Calculations on Al2B4FeMn3 in Cm with r2SCAN (remark: doubtful) yield a volume of 9.1 Å³/atom.
Calculations on a zinc-for-manganese substitution in G-phase Al12Mn (1-in-4 replacement) with r2SCAN yield a substitution energy of 2.27 eV.
With PBEsol, we obtain for silver(I) tellurite in P2_1/c a calculated smallest direct gap of 1.661 eV.
Calculations on the neutral yttrium vacancy in CuMg3PtY3Zn in P3 (calculated in a cell of 27 atoms) with r²SCAN+SOC yield a density of states within about 0.4 eV of the Fermi level of 0.722 states/eV per atom.